Compound & Symmetry & Case & Method & Remark & Isotropic ¹⁷⁷Hf hyperfine coupling a [MHz] & Axial ¹⁷⁷Hf hyperfine coupling b (A∥ = a + 2b) [MHz] \\
\hline
monoclinic hafnia & - & W-Y pair (W(Hf)–Y(Hf)), charge -1, spin 1, about C1 symmetry, nucleus: Hf with 7 O at 2.04 to 2.24 Å, 3.4 Å from the atom with the most spin & r2SCAN on HSE06 geometries & hardly checked against measurements for such a metal; the isotropic part lacks core polarization & 8.17 & 0.23 \\
HfZrO4 & Pc & W on Hf's site next to a vacancy of Zr, polar orthorhombic phase, Hf and Zr in alternate (001) planes, charge -1, spin 1/2, about C1 symmetry, nucleus: Hf with 7 O at 2.01 to 2.29 Å, 2.12 Å from the atom with the most spin & r2SCAN on HSE06 geometries & this charge is never the stable one; the isotropic part lacks core polarization & -22.0 & -0.64 \\
hafnon (hafnium silicate) & - & La-P pair (La(Hf)–P(Si)), charge +1, spin 1/2, about C2v symmetry, nucleus: Hf with 8 O at 2.08 to 2.34 Å, 2.15 Å from the atom with the most spin, mean of 2 alike & hybrid DFT (HSE06) & the isotropic part lacks core polarization & -15.2 & 2.70 \\